{"formula": "Mg6GeO8", "sg": "Fm-3m, No. 225", "xc": "DFT (PBEsol)", "electron effective mass m* [m₀]": 0.35}
{"formula": "Ga4PAs3", "sg": "R3m", "xc": "GFN1-xTB (tight binding)", "cell volume per atom [Å3/atom]": 23.6}